Computed values

Formula  Space group  System  Method  Remark  Result
step MoOCl$_4$* + B* → MoOCl$_3$* + BCl* on Mo(321) with a preadsorbed B coverage of 16.2 nm⁻²  -  1.11 nm² cell  rev-vdW-DF2  the surface itself rearranges; the search may have missed a lower arrangement of the layer  Mo–Cl distance in the transition state, breaking bond 2.72 Å; r(Cl···B) of the newly forming bond in the transition structure 2.20 Å; transition-state imaginary-mode wavenumber with immobile slab atoms, sign dropped 125 cm⁻¹; net Bader charge on the adsorbate in the activated complex -1.65 e; change in forward activation energy on including zero-point energy -0.03 eV
fluorinated wurtzite ZnO(0001), with 5.6 bridging F per nm²  -  etch step *ZnF2 + *O + HF(g) + H2O(g) → *ZnF2-F + *O-H + H2O(g), where F is shared with Zn and Zn (HF splitting its H-F bond over ZnF2 and O, with H2O as the proton's relay), 1.08 nm² cell  r²SCAN+rVV10  not checked against measurements; a higher saddle may lie on the way; the barrier may be largely the molecule's release from another site; the polar slab has an unscreened field  activation energy E$_a$, referenced to the adsorbed state 1.19 eV; transition state energy with respect to the separated reactants -0.99 eV
bare β-Ga2O3(010)  -  Cl atom (bonded to 2 Ga of the surface) of reacted TaCl5 (split into Cl4Ta (on Ga and O) and Cl (on Ga)), coverage 0.73 per nm²  HSE06 ΔSCF on r²SCAN+rVV10 geometries  its lab check passed, but had no case like this; the surface is metastable, as it has a lower form; other products may be lower  Cl 2p3/2 BE (vs. E$_{vac}$ of the adsorbate-free surface, one-point calibration to experiment) 205.53 eV
otherwise H-terminated 3C-SiC(001)-(2×1) surface  -  reaction SiH2(g) + CH3* → CH2(SiH3)* (insertion in a surface bond) at a surface Si atom, a neighbouring Si bears H, 1.52 nm² cell  r²SCAN+rVV10  -  ΔZPE‡ (transition state minus adsorbed state) -0.05 eV
rutile TiO2 with 1 Ga for Ti and 1 V for Ti in 16 formula units  -  lowest arrangement found, stress-free, space group Cm, the ideal rutile cell's axes a ≤ b, single domain at 0 K and fixed strain  PBEsol  the same calculation in r2SCAN+rVV10 missed its lab check; the cell is polar, so this may be a frozen ferroelectric's response; undoped rutile TiO2 comes out much too soft  average static permittivity ⟨ε$_s$⟩ 244; ε$_a$(0) 224; b-axis static dielectric constant 224; static dielectric tensor component ε$_{cc}$ 283
Al3Li  Pm-3m  Cl at a vacancy of Al near Al on Li's site  PBEsol + defect scattering theory  not checked against measurements  Δρ$_0$/c in the dilute limit 13.2 μΩ cm per at.%
BN  F-43m  C on N's site next to Mg on B's site, charge 0, C3v symmetry, atom: the defect's C, with 3 B and 1 Mg as neighbours  PBEsol at r²SCAN's lattice  -  highest local vibrational mode (LVM) frequency with only this atom allowed to move 930 cm⁻¹
amorphous ternary oxide containing indium and zinc in a mole ratio of 2 to 1  -  17 non-hydroxyl O atoms (those within 4 Å of the defect) at an O vacancy holding two H (charge +2; as one H on metal and a hydroxyl; the missing O was bonded to 4 In; nearest metals In at 1.9 Å, In at 2.4 Å, In at 2.5 Å, In at 2.9 Å and Zn at 3.5 Å)  r2SCAN  not checked against measurements; a learned potential made the glass; without the cell's charged background, about 0.2 eV higher per unit of positive charge  average initial-state O 1s BE shift vs. the same atoms in the defect-free cell 0.17 eV
substitutionally Ga-doped MgZnO$_2$ (Pmc21), Ga_Mg on 3.12% of the Mg sites, 6.6×10²⁰ cm⁻³  -  ordered alloy, periodic array of neutral dopants, at the undoped r2SCAN lattice  r2SCAN  the same calculation in HSE06 missed its lab check  [m$_{opt}$(SOC) − m$_{opt}$(no SOC)]/m$_{opt}$(no SOC) for the rigid-band pristine host with the same number of electrons 0.0 %
SiO2 on 4H-SiC(11-20)  -  Si vacancy (charge +1; spin moment 1 μB; 2.2 Å into the 4H-SiC from the interface; nearest its centre are C at 0.5 Å, C at 1.6 Å and C at 1.7 Å) in a stack  PBEsol on HSE06 geometries  atoms' shifts narrowly missed their lab check; one small model of the interface; includes a wider rearrangement of the stack; atoms move off their sites  initial-state shift in the 2p binding energy of one silicon atom caused by the defect centered 3.2 Å away 1.84 eV
a-In–Ga–Zn–O with cation ratio In:Ga:Zn = 1:2:1  -  random atom, defect-free  HSE06 ΔSCF on r²SCAN geometries  not checked against measurements; a learned potential made the glass  O 1s ⟨ΔE$_b$⟩ over 64 sites (zero at the mean O binding energy of the film without defects) 0.01 eV; O 1s core-level shift (CLS) from the mean O 1s BE of the defect-free film, minimum across 64 sites -0.86 eV; O 1s core-level binding energy shift relative to the O average in the defect-free film (maximum over 64 sites) 0.96 eV; O 1s XPS BE shift variability between sites (1 SD, n = 64) 0.44 eV; mean O 1s binding-energy shift of the 6 sites coordinated by 2 Ga and 1 Zn, referenced to the mean for O in the defect-free film 0.21 eV; O 1s core-level shift (CLS) averaged over the 3 sites with 3 Ga as bonded neighbours and referenced to the mean O binding energy in the defect-free film 0.55 eV
zinc-blende GaP  F-43m  Mg on Ga's site next to O on P's site, charge -1, spin 1/2, about Cs symmetry, nucleus: O with 2 Ga at 1.94 Å and 1 Mg at 2.00 Å, part of the defect, 2.89 Å from the atom with the most spin  PBEsol on HSE06 geometries  -  a$_{iso}$(¹⁷O) -132 MHz; A$_{dip}$(¹⁷O) (A∥ = A$_{iso}$ + 2A_dip) -7.64 MHz; ¹⁷O quadrupole coupling constant -5.01 MHz; integrated spin magnetization in the atom's Voronoi volume 0.093 electrons
Pd(111) (clean surface)  -  surface Pd atom (bonded to H and 9 Pd, and to Si of the adsorbate; 0.1 Å above the adsorbate-free surface's top heavy atom) beside reacted SiH(NMe2)3 (split into C6H18N3Si (on Pd) and H (on Pd)), coverage 0.95 per nm²  r²SCAN ΔSCF on r²SCAN+rVV10 geometries  its lab check passed, but had no case like this; other products may be lower  E$_B$(Pd 3d5/2) (E$_F$ = 0, calibrated to one experimental line) 336.13 eV; palladium 3d5/2 core-electron binding energy shift (ΔCEBE) from the same level in the substrate 1.04 eV; Pd 3d5/2 CLS in the initial-state approximation, relative to the substrate peak 0.40 eV; Pd 3d5/2 XPS shift due to final-state effects, measured from the substrate's own peak 0.64 eV
a-In–Ga–Zn–O with cation ratio In:Ga:Zn = 1:1:4  -  O atom (bonded to 2 Ga and 2 Zn; to 2 Ga and 1 Zn without the defect; 3.47 Å from the defect) at an O vacancy (charge +2; the missing O was bonded to 4 Zn; nearest metals Zn at 1.9 Å, Zn at 2.0 Å, Zn at 2.2 Å, Zn at 2.5 Å and Zn at 3.4 Å)  LAK on r²SCAN geometries  such values missed their lab check; a learned potential made the glass; includes a lasting rearrangement of the glass  C_Q (e²qQ/h) of ¹⁷O -3.48 MHz
O vacancy near the interface of HfO$_2$/SiO$_2$ on Si(001)  -  0.4 Å into the amorphous SiO2 from interface 3, the second interface of SiO2 with HfO2, at a site bonded to 2 Hf + 1 Si  TASK  one site in one model; one charge is only metastable; the same calculation in HSE06 missed its lab check  +1/0 trap level above the silicon valence band edge -1.70 eV
H-passivated Si(001)-2×1  -  reaction CH3(g) + H* → CH4(g) (abstraction by a radical) at a surface Ge atom next to Ge, 2.36 nm² cell  transition-state theory on HSE06-D3(BJ)//r²SCAN+rVV10 with a CCSD(T) cluster correction  r2SCAN+rVV10 missed its lab check on barriers  log10 of the reaction rate per free site (s⁻¹) from the gas phase at 1 Torr and 400 °C 4.3; log10 of the reaction rate per free site (s⁻¹) from the gas phase at 1 Torr and 600 °C 4.5; log10 of the reaction rate per free site (s⁻¹) from the gas phase at 1 Torr and 800 °C 4.6; log10 of the reaction rate per free site (s⁻¹) from the gas phase at 1 Torr and 1000 °C 4.7